Simulation summary

C6H8N8O8 (C2/m), external pressure of 3 GPa; DD-PBE0; computed direct band gap 2.685 eV
C12H32N2Se9 (C2); HSE03 (remark: doubtful); CBM effective mass 4.11 m_0
Cs4CuKO2Te (P4/mmm); DD-r²SCANH; computed direct band gap 3.034 eV
CPbV3 (Cmcm), external pressure of 4 GPa; OFR2; V/N 13.7 Å³/atom